First-principles data

Q: What does HSE06 give for C incorporated on the Al sublattice paired with a native O interstitial in sapphire (alumina) (charge +2, spin 1/2, about C1 symmetry, nucleus: Al with 6 O at 1.79 to 2.10 Å, 1.93 Å from the atom with the most spin)?
A: The ²⁷Al quadrupolar coupling constant is 3.05 MHz, the η is 0.55, the net unpaired spin inside the atomic Voronoi polyhedron is -0.006 electrons, the s-projected spin magnetization within the atom's PAW sphere is -0.002 electrons, the spin-up minus spin-down p occupation in the atom's PAW sphere is -0.003 electrons and the integrated d spin density inside the atomic PAW sphere is -0.001 electrons.

Task: estimate the PBEsol on HSE06 geometries result for Si incorporated on the N sublattice in wurtzite aluminum nitride (charge +2, spin 3/2, about C3v symmetry, nucleus: Al with 4 N at 1.86 to 2.11 Å, 1 Si at 2.42 Å and 3 Al at 2.61 Å, 2.42 Å from the atom with the most spin).
Answer: ²⁷Al quadrupolar coupling constant 11.4 MHz and net unpaired spin inside the atomic Voronoi polyhedron 0.073 electrons